DFT results

PBEsol run on K4SeTe in R-3m, (11-20) surface, 5.6 Å film finished: CBM depth below vacuum = 1.7 eV